Simulation summary

rev-vdW-DF2//r²SCAN+rVV10 gives the reaction H(surface) + HCl(g) → Cl(surface) + H2(g) on diamond(111), with one H on each top C atom, after replacing 18.3 H per nm² by Cl (0.88 nm² cell) (remark: r2SCAN+rVV10 missed its lab check on metals; a rebuilt layer, which a real surface needn't reach) a mean reaction energy (from zero up to this coverage) of 2.06 eV and a mean reaction energy (from 13.7 per nm² up to this coverage) of 2.16 eV.
r²SCAN+rVV10 gives the reaction HCl(g) → Cl(surface) + 1/2 H2(g) on clean Si0.5Ge0.5(100)-p(2×2) with asymmetric dimers after uptake of 8.2 Cl/nm² (1.23 nm² cell) (remark: this method missed its lab check on metals; a rebuilt layer, which a real surface needn't reach; one random arrangement of the alloy) a mean reaction energy (from zero up to this coverage) of -1.37 eV.
r²SCAN+rVV10 predicts that the reaction H(surface) + 1/2 F2(g) → F(surface) + 1/2 H2(g) on Ge(100)-(2×1), with one H on each dimer atom, after replacing 1.6 H per nm² by F (1.28 nm² cell) (remark: this method missed its lab check on metals) has a mean reaction energy (from zero up to this coverage) of -3.20 eV.
(RPA+rSE)@PBEsol//r²SCAN+rVV10 gives the reaction O(surface) + 2 HCl(g) → 2 Cl(surface) + H2O(g) on initially bare tetragonal SrTiO3(001), TiO2-ended, after replacing 7.4 O per nm² by 2 Cl each (1.21 nm² cell) (remark: not checked against measurements; a rebuilt layer, which a real surface needn't reach; rSE may overbind here) a mean reaction energy (from zero up to this coverage) of -0.84 eV.
HSE06//r²SCAN+rVV10 predicts that the reaction HBr(g) → HBr(surface, split or whole) on initially bare rutile TiO2(110), after adsorbing 5.2 HBr per nm² (1.15 nm² cell) (remark: not checked against measurements; a rebuilt layer, which a real surface needn't reach; sensitive to the slab's thickness) has a mean reaction energy (from zero up to this coverage) of -0.75 eV and a mean reaction energy (from 3.5 per nm² up to this coverage) of -0.25 eV.
r²SCAN+rVV10 gives the reaction 1/2 F2(g) → F(surface) on TaN(100) slab (cubic polymorph), initially bare, with F surface coverage of 15.6 atoms per square nanometre (0.77 nm² cell) (remark: not checked against measurements; a rebuilt layer, which a real surface needn't reach; r2SCAN+rVV10's magnetism here may be an artefact; the slab may be too thin; the starting surface has a lower form) a mean reaction energy (from zero up to this coverage) of -4.68 eV and a mean reaction energy (from 10.4 per nm² up to this coverage) of -4.61 eV.
rev-vdW-DF2//r²SCAN+rVV10 gives the reaction N(g) → N(surface) on Rh(111) surface carrying 1.3 adsorbed nitrogen atoms per nm², with no termination before adsorption (0.75 nm² cell) (remark: r2SCAN+rVV10 missed its lab check; its electronic state is in doubt; r2SCAN+rVV10's magnetism here may be an artefact) a mean reaction energy (from zero up to this coverage) of -5.65 eV.
RPBE//r²SCAN+rVV10 gives the reaction 1/2 O2(g) → O(surface) on initially bare CoSi2(111), ending in a Si-Co-Si trilayer, after adsorbing 3.6 O per nm² (1.10 nm² cell) (remark: not checked against measurements; a rebuilt layer, which a real surface needn't reach) a mean reaction energy (from zero up to this coverage) of -3.12 eV and a mean reaction energy (from 0.9 per nm² up to this coverage) of -3.43 eV.
r²SCAN+rVV10 predicts that the reaction N(surface) + 2 H2O(g) → 2 O(surface) + NH3(g) + 1/2 H2(g) on initially bare ZrN(100), after replacing 4.8 N per nm² by 2 O each (0.84 nm² cell) (remark: not checked against measurements; a rebuilt layer, which a real surface needn't reach) has a mean reaction energy (from zero up to this coverage) of -2.51 eV and a mean reaction energy (from 2.4 per nm² up to this coverage) of -2.89 eV.
RPBE//r²SCAN+rVV10 gives the reaction O(surface) + F2(g) → 2 F(surface) + 1/2 O2(g) on initially bare hexagonal La2O3(0001), after replacing 5.8 O per nm² by 2 F each (1.20 nm² cell) (remark: not checked against measurements; a rebuilt layer, which a real surface needn't reach; the slab may be too thin) a mean reaction energy (from zero up to this coverage) of -5.92 eV.
HSE06//r²SCAN+rVV10 predicts that the reaction O(surface) + 2 HF(g) → 2 F(surface) + H2O(g) on restructured clean m-ZrO2(001) after substituting 2 F for each of 11.2 O atoms per nm² (1.07 nm² cell) (remark: not checked against measurements; a rebuilt layer, which a real surface needn't reach) has a mean reaction energy (from zero up to this coverage) of -1.68 eV and a mean reaction energy (from 8.4 per nm² up to this coverage) of -1.29 eV.
r²SCAN+rVV10 gives the reaction H2S(g) → S(surface) + H2(g) on bare buckled-dimer Si(100), p(2×2) cell, following sulfur adsorption to 6.8 × 10¹⁴ cm⁻² (1.18 nm² cell) (remark: this method missed its lab check on metals; a rebuilt layer, which a real surface needn't reach) a mean reaction energy (from zero up to this coverage) of -1.69 eV.
r²SCAN+rVV10 gives the reaction Br(g) → Br(surface) on initially bare Pd(111), after adsorbing 7.6 Br per nm² (0.79 nm² cell) (remark: this method missed its lab check; a rebuilt layer, which a real surface needn't reach; its electronic state is in doubt; r2SCAN+rVV10's magnetism here may be an artefact) a mean reaction energy (from zero up to this coverage) of -2.75 eV.
RPA@PBEsol//r²SCAN+rVV10 gives the reaction 1/2 Br2(g) → Br(surface) on InP(110) surface carrying 5.4 adsorbed bromine atoms per nm², with no adsorbates beforehand (1.47 nm² cell) (remark: r2SCAN+rVV10 missed its lab check on metals; a rebuilt layer, which a real surface needn't reach) a mean reaction energy (from zero up to this coverage) of -1.57 eV.
r²SCAN+rVV10 predicts that the reaction N(surface) + 3 HBr(g) → 3 Br(surface) + NH3(g) on Br-substituted β-Si3N4(10-10) (4.5 N nm⁻² removed from the bare surface, 3 Br added per N removed) (1.32 nm² cell) (remark: not checked against measurements; a rebuilt layer, which a real surface needn't reach) has a mean reaction energy (from zero up to this coverage) of -3.73 eV and a mean reaction energy (from 3.0 per nm² up to this coverage) of -3.62 eV.
rev-vdW-DF2//r²SCAN+rVV10 predicts that the reaction NH3(g) → N(surface) + 3/2 H2(g) on initially bare Mo(211), after adsorbing 6.2 N per nm² (0.97 nm² cell) (remark: r2SCAN+rVV10 missed its lab check; r2SCAN+rVV10's magnetism here may be an artefact) has a mean reaction energy (from zero up to this coverage) of -0.75 eV.